Calculated properties

GeHf2KTe2 (space group P63/mmc) by r2SCAN+rVV10 → density 7.59 g/cm³, energy relative to competing phases 16 meV atom⁻¹, cohesive energy 4.89 eV atom⁻¹, N(EF) 0.23 per eV per atom
AuHf2O24Ti9 (space group P2) by HSE06 → density 5.95 g/cm³, energy relative to competing phases 87 meV atom⁻¹